According to r²SCAN+D3(BJ), KHBr2 in R-3m, rhombohedral has a lowest optical phonon at the zone centre (negative if imaginary) of 57.29 cm⁻¹, a mean electronic relative permittivity of 2.324, a long-wavelength refractive index (mean over directions) of 1.524 and a birefringence (extraordinary less ordinary index) of 0.257. According to r2SCAN, Nb4Mo3Pt in Pmmm, orthorhombic has a lowest optical phonon at the zone centre (negative if imaginary) of 89.45 cm⁻¹. According to r2SCAN, ordered Mg0.25Cd0.5Zn0.25Te in Amm2, orthorhombic has a lowest optical phonon at the zone centre (negative if imaginary) of 30.90 cm⁻¹, a mean lattice thermal conductivity at 300 K of 5.211 W/(m K) and a mean lattice thermal conductivity at 300 K with a single isotope of each element of 5.319 W/(m K). At the CHGNet 0.3.0 (machine-learned potential) level, CaMnSe2O8 in C2/m, monoclinic shows a lowest optical phonon at the zone centre (negative if imaginary) of 73.88 cm⁻¹. At the PET-OMat-S (machine-learned potential) level, La2PtPdP2 in P-6m2, hexagonal (under biaxial strain of +2% in the (0001) plane) shows a lowest optical phonon at the zone centre (negative if imaginary) of 70.13 cm⁻¹. According to PBEsol, GaIn3As3Sb in Cm has a lowest optical phonon at the zone centre (negative if imaginary) of 40.30 cm⁻¹. At the PBEsol level, δ′-NbN in P63/mmc (-0.75% uniaxial strain along [1-100]) shows a lowest optical phonon at the zone centre (negative if imaginary) of 177.8 cm⁻¹. At the r2SCAN level, KZn2BSe3Cl2 in R32, rhombohedral shows a lowest optical phonon at the zone centre (negative if imaginary) of -38.00 cm⁻¹, a mean electronic relative permittivity of 4.084, a long-wavelength refractive index (mean over directions) of 2.021 and a birefringence (extraordinary less ordinary index) of -0.345. At the PET-MAD-S 1.6 (machine-learned potential) level, InAl3P3Bi in P3m1, trigonal (pressurized to 1.5 GPa) shows a lowest optical phonon at the zone centre (negative if imaginary) of 41.63 cm⁻¹. At the EAM (force field) level, Zr4Mo in C2/m, monoclinic shows a lowest optical phonon at the zone centre (negative if imaginary) of 31.10 cm⁻¹. According to PBEsol, Ba4Pt in Pm-3m has a lowest optical phonon at the zone centre (negative if imaginary) of 42.24 cm⁻¹, an electron-phonon coupling constant λ of 0.199 and an electrons' mean free path at 300 K of 9.918 nm. At the HSE06 level, ZrTi2GeO8 in I-4 shows a lowest optical phonon at the zone centre (negative if imaginary) of 137.8 cm⁻¹. According to MACE-MPA-0 (machine-learned potential), AlB3N3Sb in R3m, rhombohedral has a lowest optical phonon at the zone centre (negative if imaginary) of 46.44 cm⁻¹. At the PET-MAD-S 1.6 (machine-learned potential) level, TaS in R-3m, rhombohedral shows a lowest optical phonon at the zone centre (negative if imaginary) of -55.27 cm⁻¹. At the HSE06 level, YGaH6 in R-3m, rhombohedral shows a lowest optical phonon at the zone centre (negative if imaginary) of -512.9 cm⁻¹. At the r2SCAN level, Sr6SiO8 in Fm-3m, cubic shows a lowest optical phonon at the zone centre (negative if imaginary) of 67.52 cm⁻¹, a mean electronic relative permittivity of 3.372, a long-wavelength refractive index (mean over directions) of 1.836 and a birefringence (extraordinary less ordinary index) of 0.000. According to HSE06, BaSr2NiO4 in C2/c, monoclinic (pressurized to 7.5 GPa) has a lowest optical phonon at the zone centre (negative if imaginary) of -406.6 cm⁻¹. According to EAM (force field), Mo2Co3Ni in P-6m2, hexagonal has a lowest optical phonon at the zone centre (negative if imaginary) of 49.78 cm⁻¹. At the PBEsol level, La2Pt3Si in Pmm2, orthorhombic shows a lowest optical phonon at the zone centre (negative if imaginary) of 59.41 cm⁻¹, an electron-phonon coupling constant λ of 0.614 and an electrons' mean free path at 300 K of 3.784 nm. According to MACE-MPA-0 (machine-learned potential), ScZr3Sn2 in P-4m2, tetragonal has a lowest optical phonon at the zone centre (negative if imaginary) of 59.99 cm⁻¹. According to PBEsol, Hf4CN2 in I4/mmm has a lowest optical phonon at the zone centre (negative if imaginary) of 128.8 cm⁻¹, a resistivity from phonons at 300 K (in the basal plane) of 33.09 μΩ cm, a resistivity from phonons at 300 K (along c) of 29.58 μΩ cm, an electron-phonon coupling constant λ of 0.623 and an electrons' mean free path at 300 K of 3.932 nm. At the PET-OMat-S (machine-learned potential) level, NaMoCl6 in R-3 shows a lowest optical phonon at the zone centre (negative if imaginary) of 52.81 cm⁻¹. At the PBEsol level, ordered Ba0.5Sr0.5CaOTe in P3m1, trigonal (under biaxial strain of +3.6% in the (0001) plane) shows a lowest optical phonon at the zone centre (negative if imaginary) of 47.21 cm⁻¹, a mean electronic relative permittivity of 4.688, a long-wavelength refractive index (mean over directions) of 2.165 and a birefringence (extraordinary less ordinary index) of -0.027. At the HSE06 level, Ga3Al2BAs6 in P3m1, trigonal shows a lowest optical phonon at the zone centre (negative if imaginary) of 43.60 cm⁻¹. At the r2SCAN level, BeZnSn2As4 in I-42m, tetragonal shows a lowest optical phonon at the zone centre (negative if imaginary) of 74.86 cm⁻¹, a mean lattice thermal conductivity at 300 K of 20.16 W/(m K), a lattice thermal conductivity across the c axis at 300 K of 21.39 W/(m K), a lattice thermal conductivity along the c axis at 300 K of 17.70 W/(m K) and a mean lattice thermal conductivity at 300 K with a single isotope of each element of 21.28 W/(m K). According to r2SCAN, Ba2MgIn3 in Cm, monoclinic (biaxially strained by +1.5% in the (001) plane, cell otherwise fixed) has a lowest optical phonon at the zone centre (negative if imaginary) of 54.88 cm⁻¹. At the HSE06 level, fluorite-type PtSn2 in Fm-3m (-2.4% biaxial strain in the (110) plane) shows a lowest optical phonon at the zone centre (negative if imaginary) of 124.1 cm⁻¹. According to PET-MAD-S 1.6 (machine-learned potential), KSbTe2 in C2/c has a lowest optical phonon at the zone centre (negative if imaginary) of 18.31 cm⁻¹. According to PET-MAD-S 1.6 (machine-learned potential), Ca2AuO2Br in R-3m, rhombohedral has a lowest optical phonon at the zone centre (negative if imaginary) of 73.71 cm⁻¹, a mean lattice thermal conductivity at 300 K of 5.440 W/(m K), a lattice thermal conductivity across the c axis at 300 K of 6.124 W/(m K), a lattice thermal conductivity along the c axis at 300 K of 4.071 W/(m K) and a mean lattice thermal conductivity at 300 K with a single isotope of each element of 5.500 W/(m K). At the r²SCAN+D3(BJ) level, Zr3SeS5 in R3 (-1% biaxial strain in the (0001) plane) shows a lowest optical phonon at the zone centre (negative if imaginary) of 66.39 cm⁻¹. According to PET-OMAD-S (machine-learned potential), ZrPtIn in P63/mmc, hexagonal has a lowest optical phonon at the zone centre (negative if imaginary) of 44.76 cm⁻¹. According to HSE06, alpha-FeSi2 (uniaxial ε_[001] = +2%, ε_⊥ = 0) has a lowest optical phonon at the zone centre (negative if imaginary) of 226.9 cm⁻¹.